First-principles data

Formula & Space group & Case & Method & Calculated direct gap E_g,dir [eV] \\
\hline
W3MoS4Te4 & Cm & nanosheet, number of layers: 2 & HISS & 1.783 \\